- FeSeO (P2<sub>1</sub>/c), external pressure of 15 GPa: PBEsol+DMFT (remark: doubtful: the result may owe much to the strain of another method's geometry) long-time d-shell moment in the paramagnet (maximum over sites) 0.011 μB
- IrIn2 (Fm-3m), on the lattice of IrPb2: r2SCAN mean nearest-neighbour distance 2.875 Å, ⟨d⟩ from the In site to its 4 NNs 2.875 Å
- Fe<sub>7</sub>Mn<sub>3</sub> (P3m1): LDA (remark: doubtful: it includes the strain energy of another functional's geometry) E<sub>f</sub> -0.15 eV atom⁻¹
- TaAg<sub>2</sub>Al<sub>2</sub>Ge (I4/mmm), at the lattice parameters of TaNi<sub>2</sub>Al<sub>2</sub>Ge: MS0 near-Fermi-level density of states (DOS, window half-width ≈ 0.4 eV) 0.452 states/eV per atom
- cubic Laves phase ZrW<sub>2</sub>: r2SCAN a 7.636 Å, theoretical density 13.69 g/cm3, mean nearest-neighbour distance 2.855 Å [experiment: a = 7.63 Å (C15), density = 14.31 g/cm³ (Cu2Mg type)]
- Ag<sub>3</sub>AuHg<sub>2</sub>O<sub>8</sub> (P-1): MACE-MPA-0 (machine-learned potential) bulk modulus K 81 GPa
- BaCuAg<sub>2</sub>In (I4mm), +1.5% [001] uniaxial strain: r2SCAN a 4.923 Å, unit-cell parameter c 10.08 Å, theoretical density 7.221 g/cm3, mean nearest-neighbour distance 2.821 Å, minimum first-shell distance around Cu 2.646 Å, longest Cu bond length in the first coordination shell 2.669 Å
- Ca<sub>2</sub>SF<sub>2</sub> (P-3m1): r2SCAN G<sub>Hill</sub> 42.93 GPa, Hill Young's modulus E<sub>H</sub> 107.7 GPa, C11 118.0 GPa, C12 41.60 GPa, C13 50.99 GPa
- MnFeSi<sub>4</sub> (P4/mmm): EV93 total magnetic moment per atom 0.09 μ_B/atom
- SnGe<sub>4</sub>Pb (P3m1): PBEsol near-Fermi-level density of states (DOS, window half-width ≈ 0.2 eV) 0.125 states/eV per atom
- MgTiCdGa (Pmmm), -1% (010) biaxial strain: HSE06 calculated electronic band gap 0.00 eV
- MnFe<sub>3</sub>PdNi<sub>5</sub> (Pmm2): r2SCAN (remark: doubtful: it relaxed to a cell whose proportions differ from the given one's by over 8%) bulk modulus K 176 GPa
- Pt<sub>2</sub>Ni<sub>3</sub>Al<sub>5</sub> (P2/m), -1.2% [001] uniaxial strain: r2SCAN a 6.512 Å, b-axis lattice constant 3.025 Å, unit-cell parameter c 6.491 Å, theoretical density 9.105 g/cm3, mean nearest-neighbour distance 2.515 Å, minimum first-shell distance around Pt 2.584 Å
- TaNiSi<sub>2</sub> (Cmcm), at the lattice parameters of ZrNiSi<sub>2</sub>: MACE-MPA-0 (machine-learned potential) bulk modulus K 110 GPa
- Sc2Ga4AlInO12 (C2), +2% uniaxial strain along [100], other dimensions held: DD-r2SCANH calculated electronic band gap 5.44 eV
- SrPt<sub>2</sub>As (I-42d): HSE06 near-Fermi-level density of states (DOS, window half-width ≈ 0.2 eV) 0.207 states/eV per atom